First-principles data

Within DFT (PBE), ordered AlAs0.5Sb0.5 (Cm, #8) is found to have an atomic volume of 27 Å^3/atom. Within PBE+D3(BJ), Sb substituting for S (Sb_{S}) (next to 3 W) in NbWS4 (P-6m2, #187) (sublattice concentration 1/16) is found to have an a of 3.238 angstrom, a length of lattice vector c of 11.97 angstrom, an avg. dopant–NN distance (3 neighbors) of 2.787 angstrom and a relative change in volume per atom of 0.770 %. Within DFT (PBEsol), a neutral In vacancy (V_{In}) (site 3 of 3) in ordered In0.5Ga0.5Te (Pm, #6) (24-atom simulation cell) is found to have a density of states within about 0.4 eV of the Fermi energy of 0.360 states/eV per atom. Within HSEsol, the (11-20) surface of PbSnSe2 (R-3m, #166) (4.3 Å thick layer) is found to have an EA of 3.3 eV.